Calculated properties

| Formula | Case | Method | Remark | Energy required for removal at the least strongly held site found, any ligands being taken from the surface [eV] |
|---|---|---|---|---|
| initially bare GaN(10-10), after adsorbing 6.1 H per nm² | removal of one surface atom as NH3(g), 0.99 nm² cell | r2SCAN+rVV10 | not checked against measurements; an upper bound | 3.98 |